Simulation summary

In2CuAgTe4 (space group No. 121) by r2SCAN+rVV10 shifted to the HSE06 gap => long-wavelength index of refraction 3.19, electronic dielectric constant 10.1, index of refraction n for 589 nm light 3.53, long-wavelength birefringence 0.119, birefringence at 589 nm 0.514, energy at which direct absorption first reaches 1 per micrometre 0.77 eV